- AgF2 (010) (Pbcn), 5.3 Å film: r²SCAN surface energy γ 0.73 J/m²
- CrCo3 (P4/mmm), neutral vacant Cr site, 32-atom cell: PBEsol+DMFT largest local d moment surviving at long times in the paramagnet 1.030 μB, largest equal-time local magnetic moment of any d shell 2.402 μB
- Ga2AlN3 (Pm), Mg replacing Al (site 2 of 2), 1 in 8: MACE-MPA-0 (machine-learned potential) substitution energy E_sub 1.76 eV
- awaruite (Ni3Fe): LDA density of states within about 0.2 eV of the Fermi energy 0.769 states/eV per atom, avg. Fermi velocity vF 2.854 10⁵ m/s, spin polarization P close to the Fermi level -58.45 %, largest atomic spin magnetic moment 2.837 μB; vs experiment: ordered moment 2.97 μB (Cu3Au type (L1_2), for Fe, 298 K, neutron diffraction and magnetization)
- Nb4W3 (R-3m): WC density of states within about 0.2 eV of the Fermi energy 0.777 states/eV per atom
- zinc-blende InSb, Ge replacing In, 1 in 16: WC (remark: doubtful: it includes the strain energy of another functional's geometry) substitution energy E_sub 0.73 eV
- ZrCr3Mo3P4 (P-6m2): PBEsol ΔHf -0.60 eV per atom
- FeCoPdNi (P4mm), neutral vacant Pd site, 32-atom cell: PBEsol average outward breathing displacement of the defect's nearest neighbours -0.059 Å, maximum host-atom displacement Δr_max 0.158 Å
- BaPt2Al2 (100) (I4/mmm), 8.5 Å film: HSE06 (remark: doubtful: it includes the strain energy of another functional's geometry) surface energy γ 1.01 J/m²
- Ni3AuSb8 (0001) (R-3), 10.9 Å film: r2SCAN+rVV10 work function 4.55 eV
- ordered Ta0.1875Nb0.8125 (Amm2): r2SCAN+SOC density of states within about 0.4 eV of the Fermi energy 1.355 states/eV per atom
- kotulskite (PdTe), (11-20) surface, 6.2 Å film: LDA work function 4.94 eV